Computed values

* reaction Al(acac)(CH3)* → Al(acac)* + CH3* on Al-terminated NiAl(100), acac: acetylacetonate: optB88-vdW//rev-vdW-DF2 (remark: the same calculation in rev-vdW-DF2 missed its lab check) forward barrier E_a,fwd, referenced to the adsorbed reactant 1.37 eV
* *CH₃CH₂I → *C₂H₅ + *I on CO*-precovered Rh(111), 9.9 CO* nm⁻², periodic surface cell of 1.01 square nanometres: RPBE//rev-vdW-DF2 (remark: the reactant is unbound in this method, so this means little) forward barrier E_a,fwd, referenced to the adsorbed reactant 1.31 eV
* CH₃CHCH* → CH₂CHCH* + H* on Ir(100): RPBE//rev-vdW-DF2 forward barrier E_a,fwd, referenced to the adsorbed reactant 0.55 eV
* Ru(acac)2(CO)₂* → Ru(CH₃C(O)CHC(CH₂)O)(acac)(CO)₂* + H* on Ru(0001) with 5.0 CH₃ nm⁻² preadsorbed, 1.59 nm² cell, acac: acetylacetonate: RPBE//rev-vdW-DF2 (remark: the reactant is unbound in this method, so this means little) forward barrier E_a,fwd, referenced to the adsorbed reactant 0.30 eV
* reaction Ti(CH3)2Cp2* → Ti(CH3)2(Cp)* + (Cp)* on Si-terminated C54-TiSi2(111) precovered with 7.7 CH3 per nm², periodic surface cell of 1.82 square nanometres: r2SCAN+rVV10//rev-vdW-DF2 (remark: the same calculation in rev-vdW-DF2 missed its lab check on clean surfaces' barriers; the surface itself rearranges; only an estimate, as no saddle converged) forward barrier E_a,fwd, referenced to the adsorbed reactant 2.69 eV, E_TS − E(gas-phase reactant) 2.06 eV